With rev-vdW-DF2, we obtain for the reaction Ru(tmm)(CO)* → Ru(tmm)* + CO* on Al/Ru-terminated RuAl(110) (tmm: trimethylenemethane) a Ru-C bond length in the transition state (breaking bond) of 2.86 Å, a rigid-slab imaginary frequency at the first-order saddle point, given as a positive number of 59 cm-1, a transition-state net Bader charge of the adsorbate of -1.21 e and an E_ZPE(TS) − E_ZPE(IS) of -0.01 eV.